Formula & Symmetry & Case & Functional & Wire-grid polarisation extinction ratio for 365 nm light [dB] & Wire-grid polarizer transmittance at 365 nm [%] \\
\hline
Sc5Au3 intermetallic & P63/mcm, hexagonal & - & Meep, on r2SCAN+rVV10 & 22.6 & 65 \\
In2V2O7 (indium vanadium oxide) & C2/m, monoclinic & gap: G0W0, wavelength: 365, period: 100, width: 30, height: 150 & Meep, on r2SCAN+U with the gap of VASP's G0W0 from r2SCAN & 1.7 & 90 \\